Computed values

At the PBE level, Pb<sub>2</sub>Si (Imm2, orthorhombic) (uniaxially strained by -0.75% along [100]) shows a theoretical E<sub>gap</sub> of 0.00 eV.